r²SCAN run on GaB15As8P8 (001) in C2 finished: surface energy per unit area = 1.59 J m-2